Simulation summary

r2SCAN+rVV10 predicts that V_Co^{×} in tetragonal MoCoNi2 (I4/mmm, no. 139) (pure-element reservoirs, 36-atom supercell) (remark: doubtful: it includes the strain energy of another functional's geometry) has a formation energy of 1.16 eV. SOGGA predicts that a neutral Cr-on-Pd antisite (site 2 of 5) in CrPd14Te (P4/mmm) (32-atom cell, from the pure elements) (remark: doubtful: it includes the strain energy of another functional's geometry) has a formation energy of 0.00 eV. r2SCAN gives V_Zr^{×} in trigonal Zr3CoPtNiAl3 (P3, no. 143) (pure-element reservoirs, 27-atom supercell) a formation energy of 3.82 eV. r2SCAN predicts that Cd_Zn^{×} (site 2 of 2) in trigonal MgCdZn4O6 (P3, no. 143) (pure-element reservoirs, 36-atom supercell) has a formation energy of 1.35 eV. PBEsol predicts that V_Sn^{×} in cubic SnPtGe (F-43m, no. 216) (pure-element reservoirs, 24-atom supercell) (remark: doubtful) has a formation energy of 1.28 eV. optB88-vdW gives a neutral S-on-Pt antisite (next to 4 Se and 2 Te) in Pt4SSe5Te2 (Pm) (24-atom cell, from the pure elements) (remark: doubtful: it includes the strain energy of another functional's geometry) a formation energy of 1.06 eV. LDA gives v_N^{×} (5-fold site) in orthorhombic Ba2VN3 (Cmcm, no. 63) (pure-element reservoirs, 36-atom supercell) (remark: doubtful: it includes the strain energy of another functional's geometry) a formation energy of 3.34 eV. PBEsol predicts that V_Ni^{×} (6-fold site) in tetragonal Ni5GaSe8 (I-4m2, no. 119) (pure-element reservoirs, 28-atom supercell) has a formation energy of 1.44 eV. PBEsol+D3 predicts that V_Zn^{×} (site 5 of 6) in rhombohedral MgZn6O7 (R3m, no. 160) (pure-element reservoirs, 42-atom supercell) (remark: doubtful: it includes the strain energy of another functional's geometry) has a formation energy of 6.36 eV. rev-vdW-DF2 predicts that V_Cu^{×} in rhombohedral MgSc4PtCu2 (R-3m, no. 166) (pure-element reservoirs, 32-atom supercell) (remark: doubtful: it includes the strain energy of another functional's geometry) has a formation energy of 1.37 eV. PBEsol gives Cd_i^{×} in monoclinic ordered Cd0.25Zn0.75S0.5Te0.5 (Pm, no. 6) (pure-element reservoirs, 32-atom supercell) a formation energy of 2.34 eV. HSE06 predicts that O_i^{×} in monoclinic Fe2P2O7 (ferrous pyrophosphate) (P2_1/c, no. 14) (pure-element reservoirs, 44-atom supercell) (remark: doubtful: it includes the strain energy of another functional's geometry) has a formation energy of 1.39 eV. PBEsol gives V_Pd^{×} (site 1 of 2) in orthorhombic Ti2WPd3Ge3 (Amm2, no. 38) (pure-element reservoirs, 36-atom supercell) a formation energy of 1.43 eV. r2SCAN+rVV10 predicts that V_S^{×} (site 2 of 2) in rhombohedral CsAcS2 (R3m, no. 160) (pure-element reservoirs, 28-atom supercell) has a formation energy of 5.34 eV. SevenNet-l3i5 (machine-learned potential) predicts that O_i^{×} in trigonal ZrTi4NbN6 (P3m1, no. 156) (pure-element reservoirs, 48-atom supercell) has a formation energy of 0.72 eV. r2SCAN gives Co_Hf^{×} (next to 12 Co, 3 Cu and 1 Hf) in rhombohedral Hf3Co8Cu (R3m, no. 160) (pure-element reservoirs, 36-atom supercell) (remark: doubtful) a formation energy of 1.96 eV.